1. BiO2 (bismuth tetroxide) [Pna21]: HSE06 with spin-orbit coupling excess of the least direct gap over the band gap with spin-orbit coupling in HSE06 0.04 eV